Computed values

Compound	Case	Functional	Remark	⟨M–O⟩ bond length of 4-coordinated O at the positive polar (P⁺) termination [Å]	Average Bader charge of 4-fold coordinated O on the positive polar surface [e]
slab model of the orthorhombic Pca21 Hf₀.₅Zr₀.₅O₂ (001) surface (free-standing, 8 cation layers)	clean slab, c as the polar axis, Hf layers alternating with Zr layers, sides named by the initial, as-cut polarization	r2SCAN+rVV10	not checked against measurements; the film left that phase as it relaxed, and what it became depends on the search	2.24	-1.37